anorpiment (diarsenic trisulfide) / r2SCAN+rVV10 / hole DOS effective mass: 1.6 m_0 / N_v at 300 K: 5.3e+19 cm^-3 / splitting of the top two valence bands: 0.26 eV
K2AuCl4 (P4/mmm, no. 123) / r2SCAN+rVV10 / maximum local spin magnetic moment μ_spin within a sphere: 0.40 μB
BaHgGa2Cl8 (R-3, no. 148) / r2SCAN+rVV10 shifted to the HSE06 gap / refractive index at 589 nm (E ⊥ c): 1.81 / real part of the refractive index for E ∥ c at 589 nm: 1.83
BaPd5P2 (Immm, no. 71) / r2SCAN meta-GGA / R at λ = 450 nm: 42 % / R at λ = 550 nm: 42 % / R at λ = 633 nm: 40 % / R at λ = 650 nm: 41 %
TlIrOsO6 (Imma, no. 74) / r2SCAN meta-GGA / ΔH_f: -0.96 eV per atom
Sc3RuGa3Sn2 (P-62m) / r2SCAN meta-GGA / D(E_F): 0.26 per eV per atom
ScPdCu4 (F-43m, no. 216) / r2SCAN meta-GGA (remark: metallic, and in good metals electrons carry most of the heat) / bulk-to-shear modulus ratio: 2.75 / longitudinal sound velocity: 5.12 km s⁻¹ / shear-wave speed c_s: 2.53 km s⁻¹ / average acoustic velocity: 2.85 km s⁻¹ / Debye temperature θ_D: 357 K / minimal lattice thermal conductivity (k_min): 1.0 W/m·K
LiZnVF6 (P321, no. 150) / r2SCAN+U / energy separation to the next valence band of the same spin: 0.00 eV / E_VBM − E_VBM(opposite spin): 2.50 eV
LaPtGaSi (Cmcm) / r2SCAN meta-GGA / R at λ = 450 nm: 42 % / R at λ = 550 nm: 47 % / R at λ = 633 nm: 52 % / R at λ = 650 nm: 52 %
ZnAl (Cm, no. 8) / r2SCAN meta-GGA / elastic constant C44: 45.1 GPa / elastic constant C55: 25.1 GPa / elastic constant C66: 24.2 GPa / elastic constant C15: 13.2 GPa / elastic constant C25: -10.3 GPa / elastic constant C35: -12.6 GPa
BaLa2Cu6 (P6/mmm, no. 191) / r2SCAN meta-GGA / electric field gradient V_zz at Ba: 4.42 ×10²¹ V/m² / asymmetry parameter of the electric field gradient at Ba: 0.00 / magnitude of the Ba quadrupole coupling constant: 25.2 MHz / highest Ba NQR frequency: 12.6 MHz / electric field gradient V_zz at La: -4.50 ×10²¹ V/m² / asymmetry parameter of the electric field gradient at La: 0.00
NaMgAuTe2 (P2/c, no. 13) / r2SCAN+rVV10 / magnitude of the Mg quadrupole coupling constant: 6.98 MHz / highest Mg NQR frequency: 2.02 MHz / electric field gradient V_zz at Te: 30.4 ×10²¹ V/m² / asymmetry parameter of the electric field gradient at Te: 0.01
Ba2Pt4GaSn3 (P-4m2) / r2SCAN meta-GGA / ΔH_f: -0.84 eV per atom
C12H12Br2N2Zn (P-1, no. 2) / r2SCAN+rVV10 / elastic constant C44: 5.9 GPa / elastic constant C55: 7.3 GPa / elastic constant C66: 7.5 GPa / elastic constant C14: 2.8 GPa / elastic constant C15: -0.1 GPa / elastic constant C16: 1.8 GPa
HgZn3S4 (Pmn2_1, no. 31) / r2SCAN shifted to the HSE06 gap / n_a(589 nm): 2.56 / n_b(589 nm): 2.53 / real part of the refractive index for E ∥ c at 589 nm: 2.57
C2H4Cl2Pt (P-1) / r2SCAN+rVV10 shifted to the HSE06 gap / n_∞: 1.94 / high-frequency relative permittivity: 3.75 / refractive index at 589 nm: 1.99 / birefringence Δn at long wavelengths: 0.278 / birefringence (λ = 589 nm): 0.309 / V-number: 25